1. Cd₂SeS (Pmc2₁): AM05 mean electron effective mass 0.09 electron masses